First-principles data

- YIn₂ [I4₁/amd, No. 141]: r²SCAN density 6.94 g/cm³, energy above competing phases 26 meV/atom, cohesive energy 3.54 eV/atom, states at Fermi level 0.58 per eV per atom
- Sc₂InN [P6₃/mmc, No. 194]: phonons alone in r2SCAN, at 300 K mean free path of electrons at 300 K in r2SCAN 6.6 nm
- NaCrGe₂O₆ [R3̄, No. 148], temperature: 300: Boltzmann equation in PET-OMat, on a structure that the potential relaxed and DFT didn't share of the lattice thermal conductivity that is tunnelling between modes at 300 K by the Boltzmann equation in a learned potential 5.34 %, share of the heat-carrying phonons' scattering that is by four-phonon collisions at 300 K by the Boltzmann equation in a learned potential 9.4 %, free path beyond which half of the heat is carried at 300 K by the Boltzmann equation in a learned potential 17.5 nm, lattice thermal conductivity along a at 300 K by the Boltzmann equation in a learned potential 10.07 W/(m K), lattice thermal conductivity along b at 300 K by the Boltzmann equation in a learned potential 10.07 W/(m K), lattice thermal conductivity along c at 300 K by the Boltzmann equation in a learned potential 1.31 W/(m K)
- NaCdBSe₃ [P1̄, No. 2]: r2SCANh static dielectric constant 9.0
- CuAsTe₂ [Pnma, No. 62]: r2SCAN+rVV10 volume 26.6 Å³ per atom
- Li₂InGa₂Si₂As [P3m1, No. 156]: r2SCAN+rVV10 formation energy -0.25 eV per atom
- CuNbO3 [R-3c], wavelength: 193: HSE refractive index at 193 nm on HSE06's bands 2.58, birefringence at 193 nm on HSE06's bands 0.079
- SrTiSiO₅ [C2/c, No. 15]: HSE06+D3 magnetic moment 0.00 μB per atom
- Al₆WO₁₂ [P1, No. 1]: HSE calculated band gap 4.33 eV
- Hg₂SiSe₄ [P4̄2m, No. 111]: r²SCAN shear modulus 16 GPa, Young's modulus 41 GPa
- RbCuO [I4/mmm, No. 139], temperature: 300: HSE lattice thermal conductivity in its best direction at 300 K by the Boltzmann equation in HSE06 1.49 W/(m K), mean lattice thermal conductivity with one isotope of each element at 300 K by the Boltzmann equation in HSE06 1.47 W/(m K), share of the heat-carrying phonons' scattering that is by four-phonon collisions at 300 K by the Boltzmann equation in HSE06 12.8 %, free path beyond which half of the heat is carried at 300 K by the Boltzmann equation in HSE06 13.3 nm, lattice thermal conductivity along a at 300 K by the Boltzmann equation in HSE06 1.45 W/(m K), lattice thermal conductivity along b at 300 K by the Boltzmann equation in HSE06 1.45 W/(m K)
- barium digermanide (BaGe₂) [P3̄m1, No. 164], spin-orbit: if heavy: r²SCAN logarithmic mean energy of the phonons that couple in r2SCAN, with any correction for spin-orbit coupling 13.6 meV, product of λ and the phonons' mean square energy in r2SCAN, with any correction for spin-orbit coupling 39 meV²